Computed values

Formula, Symmetry, Case, Method, Result
La₂S₃, "C2/m, no. 12", -, PBEsol, lowest optical phonon at the zone centre (negative if imaginary) 48.42 cm⁻¹
D022 NbPd₃, "I4/mmm, no. 139", -, WC, lowest optical phonon at the zone centre (negative if imaginary) 152.0 cm⁻¹
ZrHfGe2O8, Immm, at 5 GPa, optB88-vdW, lowest optical phonon at the zone centre (negative if imaginary) -54.75 cm⁻¹
CGe₁₂Si₃, "P3m1, no. 156", -, PBEsol, lowest optical phonon at the zone centre (negative if imaginary) 35.15 cm⁻¹
LaCoIrGe₂, "I4̄m2, no. 119", -, HSE06, lowest optical phonon at the zone centre (negative if imaginary) 119.8 cm⁻¹
GaAl₂N₂P, "I4̄m2, no. 119", -, PBEsol, lowest optical phonon at the zone centre (negative if imaginary) 158.6 cm⁻¹
ZnAlBO4, I-4, -, r2SCAN+D4, lowest optical phonon at the zone centre (negative if imaginary) 186.8 cm⁻¹; mean electronic relative permittivity 2.969; long-wavelength refractive index (mean over directions) 1.723; birefringence (extraordinary less ordinary index) -0.005
BaSiF₆, "Fm3̄m, no. 225", -, r²SCAN, lowest optical phonon at the zone centre (negative if imaginary) -30.81 cm⁻¹; mean electronic relative permittivity 1.747; long-wavelength refractive index (mean over directions) 1.322; birefringence (extraordinary less ordinary index) 0.000